Simulation summary

the gas-phase reaction TiI(OMe)3 → Ti(OMe)3 + I | r²SCAN-D4//PBE0-D3(BJ) | bond dissociation enthalpy at 298 K: 298.9 kJ/mol
elementary step Si3H8* + I* → SiH3SiH2SiH2* + HI* on TiSi(210) with Si termination (b < c < a setting) | rev-vdW-DF2 (remark: this method missed its lab check; an adsorbate has partly split) | activation barrier from the separately adsorbed reactants: 1.20 eV
nickel monosilicide [Pnma, #62], P at the Ni position | LAK + defect scattering theory (remark: not checked against measurements) | residual resistivity in the dilute limit (averaged over directions): 32.4 μΩ cm per at.%
fluorinated monoclinic ZrO2(-111) surface at a F coverage of 18.0 nm⁻², reaction Zr* + 4 F* + 2 Si(CH3)3(OCH3)(g) → Zr vacancy + ZrF2(OCH3)2(g) + 2 SiF(CH3)3(g) at a top Zr atom (originally bonded to already come out onto the surface, 6.4 Å from its site, and has 6 F), surface: rebuilt, cell area: 1.33 nm² | RPBE//r²SCAN+rVV10 (remark: r2SCAN+rVV10 missed its lab check on which materials etch; the surface has many rebuilt forms, and lower ones may exist; the surface is metastable, as it has a lower form) | overall reaction energy per atom removed: 0.59 eV
Cu2O(100) with 5.6 bridging OH per nm² (a model of copper's native oxide), reaction [C5H7O2]* + Ru(EtCp)2 → EtCp* + [C5H7O2]Ru(EtCp)* (Ru(EtCp)2 = bis(ethylcyclopentadienyl)ruthenium) at a full inhibitor layer of acetylacetone (enol) (bound by Hacac + OH* → C5H7O2* + H2O; 2.8 per nm²), 1.43 nm² cell | optB88-vdW//r²SCAN+rVV10 (remark: not checked against measurements; from a constrained structure, not a true saddle; the constraint may raise the top) | transition-state energy (relative to the separated reactants): 2.52 eV | activation barrier (from the adsorbed state): 3.36 eV
Al2O3(0001) (α phase, clean surface), ordered monolayer of the carboxylic acid C13H23F3O2 (R-COOH → RCOO* + H*, R = 12,12,12-trifluorododecyl, H* on a surface anion), 3.41 molecules/nm², 2 per cell | BEEF-vdW on rev-vdW-DF2 geometries (remark: not checked against measurements) | reaction energy per molecule (from the uncoated surface and the gas, negative if favourable): -3.11 eV
β-phase Si3N4(0001) with mixed surface termination, 6.0 NH2 plus 6.0 NH per nm², etch step (*N)2SiF2 + CH2F2(g) → (*N)SiF3 + *N(CH2F) (CH2F2 breaking the Si-N back bond; once the site has reacted with 1 HF; the site also has a dative bond to *NH2), cell area 1.50 nm² | rev-vdW-DF2//r²SCAN+rVV10 (remark: not checked against measurements) | adsorption energy before reaction (negative if bound): -0.34 eV | reaction energy (from the separated reactants to the product): 0.04 eV
rutile-structured TiO2 with 1 aluminum substituted for titanium and 1 interstitially incorporated lithium per 16 formula units, most stable of the configurations tested, unstressed, monoclinic Cm, axes as in ideal rutile with a ≤ b | PBEsol (remark: the same calculation in r2SCAN+rVV10 missed its lab check; the rutile cell can't hold a distortion that may lower it; undoped rutile TiO2 comes out much too soft) | soft-mode frequency along a: 102 cm-1 | soft-mode frequency along b: 83 cm-1 | soft-mode frequency along c: 76 cm-1 | soft-mode share of the ionic permittivity along a: 0.15 | soft-mode share of the ionic permittivity along b: 0.24 | soft-mode share of the ionic permittivity along c: 0.14
a-SiBCN (8 at.% H, Si28B24N54C8H10 supercell), reaction Si-N + HF → Si-F + H-N of one molecule with one Si-N bond, at the saddle point of the reaction at a single typical 1.78 Å bond, target Si 4-fold coordinated by N, leaving N 3-fold by Si at 111° and 122° to the bond | r²SCAN+rVV10 (remark: the glass is a bond-switching model) | imaginary wavenumber with the rest of the glass held still: 639 cm-1 | distance from the attacked Si to the leaving N: 1.89 Å | distance from the attacked Si to the molecule's F: 2.29 Å | distance from the molecule's F to the transferred H: 1.12 Å | distance from the leaving N to the transferred H: 1.39 Å
Si–Cl bond rupture in liquid water by H2O attack on SiH(SiH3)2–Cl (a model cluster for halogen-etched Si), 3 additional explicit water molecules, pure water, associative mechanism | LC-ωPBE-D3(BJ)/SMD//B3LYP-D4 (remark: this method missed its lab check) | Gibbs energy of the reactant complex relative to the separated reactants (25 °C): 22.0 kJ/mol | Gibbs energy of the intermediate relative to the separated reactants (adduct, 25 °C): 21.5 kJ/mol | Gibbs energy of the second transition state relative to the separated reactants (Si-Cl breaks and H transfer, 25 °C): 22.9 kJ/mol | Gibbs energy of the product complex relative to the separated reactants (25 °C): 9.8 kJ/mol
tungsten silicide [I4/mmm, #139], C11b phase, under uniaxial tensile stress along [101] | r2SCAN (remark: past the first instability in r2SCAN) | strain energy (at 12.5% tensile strain): 245.4 meV/atom | strain energy (at 15% tensile strain): 323.5 meV/atom | strain energy (at 17.5% tensile strain): 400.6 meV/atom
AlEt3 adsorbed on bare TiN(100), coverage 0.86 × 10¹⁴ cm⁻², molecular state | r²SCAN+rVV10 | shortest bond from adsorbate C to surface Ti: 2.59 Å | shortest bond from adsorbate Al to surface N: 1.94 Å | largest change in Al-C bond length on adsorption: 0.099 Å
amorphous Ga-Zn-O with Ga:Zn = 1:1, Ga atom (neighbours O at 1.78, 1.86, 1.90 and 1.91 Å; nearest metal Ga at 2.76 Å; 4.15 Å from the defect) at an O vacancy (charge +1; the missing O was bonded to 1 Ga and 3 Zn; nearest metals Zn at 1.9 Å, Zn at 1.9 Å, Ga at 2.0 Å, Zn at 2.1 Å and Zn at 3.7 Å) | r2SCAN (remark: not checked against measurements; a learned potential made the glass; this method's Ga and In couplings were 30 to 70% too small in two measured radicals; the isotropic part lacks core polarization; this form is never the stable one in HSE06) | isotropic ⁶⁹Ga hyperfine coupling: 146 MHz | principal ⁶⁹Ga hyperfine value (smallest in size): 140 MHz | principal ⁶⁹Ga hyperfine value (middle in size): 141 MHz | principal ⁶⁹Ga hyperfine value (largest in size): 155 MHz
amorphous InGaZnO4 (cooled at 3 K/ps), O atom (neighbours Ga at 1.94 Å (which has 5 O), Zn at 2.01 Å (4 O), In at 2.06 Å (4 O); 2.79 Å from the defect) at an O vacancy (charge 0; the missing O was bonded to 1 Ga and 2 Zn; nearest metals Ga at 1.4 Å, Zn at 1.8 Å, Zn at 1.9 Å, Ga at 2.9 Å and Ga at 3.0 Å), 1 eV broadening, energy scale calibrated to ZnO's measured peak | LAK with a full core hole on r²SCAN geometries (remark: not checked against measurements; a learned potential made the glass) | peak cross-section of the O K-edge absorption (1st of 3 peaks): 0.79 Mb | peak cross-section of the O K-edge absorption (2nd of 3 peaks): 0.87 Mb | peak cross-section of the O K-edge absorption (3rd of 3 peaks): 0.45 Mb
amorphous 1:1:2 indium-gallium-zinc oxide, In atom (bonded to 5 O at 2.04 to 2.23 Å), defect-free, melt-quenched sample 2 | HSE06 on r²SCAN geometries (remark: such values missed their lab check, which had only other elements; a learned potential made the glass; the sign means little, as η is near 1) | quadrupole coupling C_Q of ¹¹⁵In: -331 MHz
amorphous 10:1:1 indium-gallium-zinc oxide, Ga atom (bonded to 5 O; 3.67 Å from the defect) at interstitial H (charge -1; as H on metal; nearest metals Zn at 1.8 Å, In at 2.0 Å, In at 2.1 Å, Zn at 3.2 Å and In at 3.3 Å) | r2SCAN (remark: not checked against measurements; a learned potential made the glass; usually not the lowest form at this charge; without the cell's charged background, about 0.2 eV higher per unit of positive charge; with the core hole its sign may differ) | initial-state Ga 1s binding-energy shift (relative to its element's mean in the defect-free film): -0.01 eV | initial-state Ga 1s binding-energy shift (relative to the same atom without the defect): -0.03 eV
Hf0.5Zr0.5O2 with the monoclinic P21/c structure, Ba acceptors on 3.12% of the cation sublattice, O-site vacancies (1.56%) providing charge compensation, +2% biaxial strain relative to the polar phase's (111) plane, lowest-energy orientation for this phase, one Zr16Hf15BaO63 SQS cell | r²SCAN+rVV10 (remark: not checked against measurements) | mean static permittivity (at fixed strain): 19.9 | static permittivity normal to the film (at fixed strain, with its long axis at about 55° to the film's normal, its twofold axis at about 55° to the film's normal and the normal within its obtuse angle): 21.1 | mean optical permittivity: 4.86 | lowest principal static permittivity (at fixed strain): 16.9 | middle principal static permittivity (at fixed strain): 21.2 | highest principal static permittivity (at fixed strain): 21.7
CH2NCH* dissociation to CHNCH* + H* on the CoAl(110) surface exposing both Al and Co | rev-vdW-DF2 | C-H distance in the transition state (breaking bond): 1.61 Å | magnitude of the transition state's imaginary frequency (rigid slab): 786 cm-1 | net Bader charge on the adsorbate in the transition state: -1.05 e | zero-point correction to the forward barrier: -0.19 eV
O at 6.7 atoms per nm² sandwiched by CsCl-type RuSi(110) on either side, listed in order from bottom to top, close-packed rows aligned in plane | r²SCAN + Landauer transport (remark: this method missed its lab check on sharp joins of pure metals; an idealized interface; a lower structure may exist) | specific resistance: 7.16 fΩ m² | mean electron reflection probability: 75.5 % | Landauer conductance per area: 0.1053 ×10¹⁵ S/m²
cyclo[C(CC)CCHCCHCH](ads) + O(ads) → cyclo[C(CC)CCCCHCH](ads) + OH(ads) on Ru(10-11) | r²SCAN+rVV10//rev-vdW-DF2 (remark: not checked against measurements) | reaction energy (each species adsorbed separately): 0.83 eV
bare (111) face of Pt, one impact of a neutral 4 eV Xe atom, θ_i = 45° from the normal, impact parameters b_1 = 1.59 Å and b_2 = 1.69 Å (both top-layer Pt), T_s = 0 K, depth = 0 at the topmost host atom, negative above | r²SCAN molecular dynamics (remark: one trajectory, not a mean) | kinetic energy of the slab (at 143.3 fs): 0.32 eV | kinetic energy of the slab (at 173.3 fs): 0.75 eV | kinetic energy of the slab (at 245.3 fs): 0.55 eV | kinetic energy of the slab (at 281.3 fs): 0.45 eV | kinetic energy of the slab (at 317.3 fs): 0.62 eV | kinetic energy of the slab (at 389.3 fs): 0.96 eV
wurtzite GaN [P63mc], Fe on Ga's site next to interstitial N, charge -1, Cs symmetry | PBEsol at r²SCAN's lattice | bond length N-N (at the defect): 1.401 Å
diamond cubic elemental silicon [Fd-3m, #227], C interstitial, 1e20 neutral defects per cm³ at 300 K, in the relaxation time approximation | HSE06 (partly with r²SCAN force constants) + T-matrix and Boltzmann transport (remark: the same calculation in r2SCAN missed its lab check; rough, as its electronic state depends on the k-points; rough, as an atom is too loosely held to be harmonic) | phonon frequency (below which 50% of the heat is carried): 1.5 THz | phonon mean free path (below which 50% of the heat is carried): 1100 nm
clean (110) surface of NiAl, C atom (bonded to 3 H and C) of intact adsorbed EtOH, areal coverage of 1.08 per square nanometer | r²SCAN ΔSCF on r²SCAN+rVV10 geometries (remark: not checked against measurements) | initial-state part of the C 1s shift (relative to C bonded to 3 H and C in gaseous EtOH, after adding the adsorbate-free surface's work function): 1.53 eV